InGa2AlAs4 (Pm), +0.75% uniaxial strain along [100] by r2SCAN meta-GGA => lattice parameter along the a axis 7.125 Å, b 4.080 Å, c lattice constant 7.089 Å, D_calc 4.973 g/cm^3, avg. NN distance r_NN 2.478 Å, shortest Ga nearest-neighbour distance 2.438 Å
KLiHgAs (potassium lithium mercury arsenide) (R3m, #160) by MACE-MPA-0 (machine-learned potential) (remark: without LO-TO splitting) => highest optical phonon frequency at Γ 300 cm-1
SnWSSe3 (Pm, #6) by r2SCAN+rVV10 => average DOS within approximately ±0.2 eV of the Fermi level 0.231 states/eV per atom
CaPb2Te3 (calcium lead telluride) (Immm, #71), in the CaSn2Te3 lattice by DFT (PBEsol) => calculated band-gap energy 0.99 eV
Fe7AlN2 (P4/mmm), on the lattice of Fe7InN2 by DFT (PBEsol) => avg. NN distance r_NN 2.026 Å, avg. NN distance at the Al site (12 neighbors) 2.640 Å
Bi4As2Se3 (P-3m1), +1.5% uniaxial strain along [1-100] by r2SCANh => calculated band-gap energy 0.87 eV
Li2BeSiTe4 (P1), +3% biaxial strain in the (001) plane by DFT (PBEsol) => lattice parameter along the a axis 7.462 Å, b 7.546 Å, c lattice constant 8.655 Å, D_calc 3.988 g/cm^3, avg. NN distance r_NN 2.466 Å, shortest Be nearest-neighbour distance 2.260 Å
Mg2LuTaO6 (magnesium lutetium tantalum oxide) (R3, #146) by HSE06 hybrid DFT => calculated E_g^dir 6.244 eV
C32H34N2O2S2 (P-1, #2), at 3 GPa by rVV10 (remark: doubtful) => m_e* 1.80 m_0
AgScSe2 (silver scandium selenide) (P42/m, #84) by OFR2 => m_e* 1.24 m_0
InSbTe4 (P-1) by SevenNet-l3i5 (machine-learned potential) => formation energy from the elements -0.13 eV per atom
Cu2HgTiS2Se2 (Fmm2, #42) by B3PW91 => calculated band-gap energy 1.38 eV